DFT results

| formula | system | method | mixing energy relative to isostructural In$_{2}$TeSe and In$_{2}$TeS sheets [meV atom⁻¹] |
|---|---|---|---|
| In$_{6}$Te$_{3}$SeS$_{2}$ | sheet | PBEsol | -0.996 |